Computed values

r2SCAN+rVV10 gives AgBi3Se5 in C2/m an incompressibility of 45 GPa.

r2SCAN+rVV10 predicts that CaSb2F8 in C2/m has a m_e* at 6° from the ab-plane normal of 0.47 mₑ, an electron effective mass along the b axis of 1.3 mₑ and an electron effective mass at 6° from the a axis of 1.3 mₑ.

r2SCAN+rVV10 predicts that C12H16O4 in P-1 has an electron effective mass along an axis tilted 12 degrees from [1−11] of 1.4 mₑ, an effective electron mass along a direction 5° from [010] of 4.5 mₑ and an electron effective mass along an axis tilted 7 degrees from [10−1] of 8.5 mₑ.

r2SCAN+U gives monoclinic lanthanum nickel manganese oxide an incompressibility of 167 GPa.

DFT-r2SCAN predicts that K2Pd(OH)6 in R-3 has a potassium 3p occupation number per atom of 6.0, a normalized first moment of the occupied K 3p projected density of states about the VBM of -11.49 eV, a palladium 4d occupation number per atom of 7.9, a normalized first moment of the occupied Pd 4d projected density of states about the VBM of -3.16 eV, an oxygen 2p occupation number per atom of 5.0 and a normalized first moment of the occupied O 2p projected density of states about the VBM of -2.80 eV.

r2SCAN+rVV10 predicts that C14H11NO4S in P-1 has a hull distance of 287 meV atom⁻¹, an E_coh of 5.11 eV atom⁻¹ and a mass per unit volume of 1.53 g/cm³.

r2SCAN+rVV10 gives C26H16N8O4 in P-1 a volume of 9.2 Å³/atom.

r2SCAN+rVV10 gives Rb4CaCe3S8 in R-3m a net magnetization of 0.051 T and a DOS spin polarization at E_F of 100 %.

DFT-r2SCAN predicts that MgCoZn12 in C2/m has a cobalt 3d occupation number per atom of 8.3, a normalized first moment of the occupied Co 3d projected density of states about E_F of -1.49 eV, a zinc 3d occupation number per atom of 10 and a normalized first moment of the occupied Zn 3d projected density of states about E_F of -7.85 eV.

DFT-r2SCAN gives t-lanthanum orthovanadate an n-type DOS effective mass of 1.3 mₑ, a N_c at 300 K of 3.6e+19 cm⁻³, an energy separation to the next conduction band of 0.63 eV, an effective mass (holes) of 2.4 mₑ, a density of states effective mass of holes of 9.0 mₑ and a valence band effective density of states N_v at 300 K of 6.8e+20 cm⁻³.

DFT-r2SCAN predicts that TiTaW3 in Cm has a volume of 16.3 Å³/atom.

DFT-r2SCAN gives Ba6Sr2RhPd in Fm-3m an elastic stiffness constant C11 of 27.3 GPa, an elastic stiffness constant C12 of 8.7 GPa and an elastic stiffness constant C44 of 9.3 GPa.